According to RPBE//rev-vdW-DF2, atomic H adsorbed on Ru(0001) precovered with 1.3 dmpd per nm² (1.59 nm² cell, dmpd: 2,4-dimethylpentadienyl) (remark: the same calculation in rev-vdW-DF2 missed its lab check on clean surfaces) has a formation energy E$_{f}$ with respect to gaseous H$_{2}$ of -0.41 eV.

According to DFT-r2SCAN, interstitial H near the interface of amorphous HfO2 on amorphous SiO2 (4.0 Å into the amorphous HfO2 from interface 2, bonded to 1 O at charge +1, bonded to 3 Hf at charge -1, Fermi level at the VBM of amorphous HfO2, against H2 molecules) (remark: one site in one model; not checked against measurements) has a ΔH$_{f}$ (q = +1) of -2.49 eV.

According to optB88-vdW//rev-vdW-DF2, CH$_{3}$C adsorbed on Ru/Si-terminated CsCl-type RuSi(110) (remark: the same calculation in rev-vdW-DF2 missed its lab check) has an E$_{f}$ (vs. CH$_{4}$(g), H$_{2}$(g)) of 1.91 eV.

According to optB88-vdW//rev-vdW-DF2, CH$_{2}$CHCH$_{2}$(ads) on CoAl(110) with Al/Co termination (remark: the same calculation in rev-vdW-DF2 missed its lab check) has an E$_{f}$ (vs. CH$_{4}$(g), H$_{2}$(g)) of 2.03 eV.

At the DFT-r2SCAN level, near-interfacial H_i defect in an a-Al$_{2}$O$_{3}$/a-SiO$_{2}$ stack (3.6 Å inside a-SiO$_{2}$ from interface 2, coordinated by 1 O (q = +1) or 1 Si (q = -1), E$_{F}$ = E$_{V}$ of a-Al$_{2}$O$_{3}$, H$_{2}$ molecule reference) (remark: one site in one model; a lower state of another sort isn't counted; not checked against measurements) shows a ΔH$_{f}$ (q = 0) of 2.27 eV.

According to DD-PBE0, the N_O defect in amorphous InGaZnO$_{4}$ with a low mass density of 5.53 g cm⁻³ (O site, original bond lengths Ga–O 1.83 Å, Zn–O 1.98 and 2.49 Å, In–O 2.16 Å, E$_{F}$ at the CBM, referenced to ½N$_{2}$ and ½O$_{2}$) (remark: a learned potential made the glass; not checked against measurements, and a related check on crystals missed; one site in one model) has a charged-state formation energy (q = +1) of 6.55 eV and a charged-state formation energy (q = -1) of 3.43 eV.

According to optB88-vdW//rev-vdW-DF2, SiH3SiH2 adsorbed on Si-terminated tetragonal WSi2(112) (remark: the same calculation in rev-vdW-DF2 missed its lab check) has an E$_{f}$ (vs. SiH$_{4}$(g), H$_{2}$(g)) of -0.98 eV.

According to optB88-vdW//rev-vdW-DF2, Al(hfac) adsorbed on Al-terminated θ-CuAl2(001) (hfac: hexafluoroacetylacetonate) (remark: the same calculation in rev-vdW-DF2 missed its lab check) has a formation energy referenced to solid Al and gas-phase H$_{2}$O, CH$_{4}$, HF and H$_{2}$ of 6.42 eV.

At the HISS level, the F_O defect in a-In-Ga-Zn-O with a cation ratio of In:Ga:Zn = 10:1:1 (parent site O, CN = 3: Ga 1.87 Å, In 2.19 Å, In 2.31 Å, Fermi level: CBM, references: ½F$_{2}$, ½O$_{2}$) (remark: a learned potential made the glass; not checked against measurements; one site in one model) shows a charged-state formation energy (q = +1) of -1.04 eV.

At the RPBE level, a self-adatom on bcc Mo(310) (in a larger supercell of 156 lattice sites, no surface reconstruction) (remark: not checked against measurements) shows a formation energy, with the bulk as the reference state of 0.25 eV.

At the RPBE//rev-vdW-DF2 level, Zn(dmap) adsorbed on Cu(111) (dmap: 1-dimethylamino-2-propoxide) (remark: the same calculation in rev-vdW-DF2 missed its lab check) shows a formation energy referenced to solid Zn and gas-phase CH$_{4}$, H$_{2}$O, NH$_{3}$ and H$_{2}$ of 5.55 eV.

At the HISS level, an interstitial O$_{2}$ in amorphous InGaZnO_x (In:Ga:Zn = 1:1:2) (site next to a void, relaxing at q = 0 to triplet O$_{2}$ with no O–metal bonds, Fermi level at the CBM, referenced to gas-phase O$_{2}$) (remark: a learned potential made the glass; not checked against measurements, and a related check on crystals missed; without dispersion; one site in one model; includes a lasting rearrangement of the glass) shows a charged-state formation energy (q = -2) of -1.78 eV.

At the HSE06 (relaxed in HSE06) level, the N$_{2}$ interstitial in amorphous In-Zn oxide with a cation ratio of In:Zn = 1:1 (mean of sites neighboring voids, ε$_{F}$ at the CBM, chemical potential set by N$_{2}$ gas) (remark: a learned potential made the glass; not checked against measurements; without dispersion) shows a charged-state formation energy (q = 0) of 1.76 eV.

At the optB88-vdW//rev-vdW-DF2 level, [Al(N(CH$_{3}$)$_{2}$)3Cl] adsorbed on a γ-TiAl(110) slab terminated by Al atoms (remark: the same calculation in rev-vdW-DF2 missed its lab check) shows a formation energy referenced to solid Al and gas-phase CH$_{4}$, NH$_{3}$, HCl and H$_{2}$ of 0.26 eV.

According to HISS, O vacancy in the vicinity of the a-InGa$_{3}$Zn$_{2}$O$_{8}$/a-Al$_{2}$O$_{3}$ interface (layer: amorphous InGa$_{3}$Zn$_{2}$O$_{8}$, distance from interface 1: 4.9 Å, bonded atoms: 1 Ga + 1 In + 1 Zn, Fermi level: VBM of a-InGa$_{3}$Zn$_{2}$O$_{8}$, reference: O$_{2}$ molecules) (remark: one site in one model; a lower structure may be missing; not checked against measurements) has a ΔH$_{f}$ (q = +2) of -2.81 eV.

According to rev-vdW-DF2, CH$_{2}$(ads) on Si-terminated TiSi$_{2}$(111), C54 phase (remark: this method missed its lab check) has an E$_{f}$ (vs. CH$_{4}$(g), H$_{2}$(g)) of 0.87 eV.

According to DFT-r2SCAN, F interstitial in amorphous In-Zn-O (In:Zn = 2:1) (site where it relaxes to a fluoride ion in charge state -1, F coordinated to two In atoms at 2.15 and 2.29 Å, E$_{F}$ at the CBM, relative to ½F$_{2}$) (remark: a learned potential made the glass; not checked against measurements; one site in one model) has a charged-state formation energy (q = -1) of -3.25 eV.

According to optB88-vdW//rev-vdW-DF2, AlH$_{2}$(N(CH$_{3}$)$_{3}$) adsorbed on the Ni(111) surface (remark: the same calculation in rev-vdW-DF2 missed its lab check) has a formation energy relative to Al(s), CH$_{4}$(g), NH$_{3}$(g) and H$_{2}$(g) of -0.15 eV.

According to DFT-r2SCAN, the F dopant at the O site of amorphous In-Ga-O with cation ratio In:Ga = 2:1 (parent site O, CN = 3: Ga 1.83 Å, In 2.03 Å, In 2.11 Å, Fermi level: CBM, references: ½F$_{2}$, ½O$_{2}$) (remark: a learned potential made the glass; not checked against measurements; one site in one model; in a larger cell the conduction band may take its electrons; the ion has left its site, so it's more like an interstitial near a neutral vacancy) has a charged-state formation energy (q = -1) of 1.16 eV.

According to RPBE//rev-vdW-DF2, BOC(CH$_{3}$)(CHC(CH$_{3}$)(O)) adsorbed on the Rh(211) surface (remark: the same calculation in rev-vdW-DF2 missed its lab check) has a ΔE$_{form}$ (ref. BH$_{3}$(g), H$_{2}$O(g), CH$_{4}$(g), H$_{2}$(g)) of 3.98 eV.

At the r2SCAN+rVV10//rev-vdW-DF2 level, Ta(NH$_{2}$)Br$_{2}$/ε-TaN(10$\bar{1}$1) (N-terminated surface) (remark: the same calculation in rev-vdW-DF2 missed its lab check) shows a formation energy relative to Ta(s), HBr(g), NH$_{3}$(g) and H$_{2}$(g) of -5.75 eV.

At the RPBE//rev-vdW-DF2 level, CHCCHCHC_ads on cobalt (0001) (remark: the same calculation in rev-vdW-DF2 missed its lab check) shows an E$_{f}$ (vs. CH$_{4}$(g), H$_{2}$(g)) of 7.09 eV.

At the rev-vdW-DF2 level, CH$_{3}$CC(ads) on NiAl(110) with Al/Ni termination (remark: this method missed its lab check) shows an E$_{f}$ (vs. CH$_{4}$(g), H$_{2}$(g)) of 3.53 eV.

At the DFT-HSE06 level, interstitial H near the interface of Al2O3 on As-terminated In0.5Ga0.5As(001) (1.2 Å into the In0.5Ga0.5As from interface 2, the lower As-terminated (001) face of In0.5Ga0.5As against Al2O3, bonded to 1 As at charge +1, bonded to 1 As at charge -1, Fermi level at the VBM of In0.5Ga0.5As, against H2 molecules) (remark: one site in one model; includes a wider rearrangement of the stack; not checked against measurements) shows a ΔH$_{f}$ (q = -1) of 0.60 eV.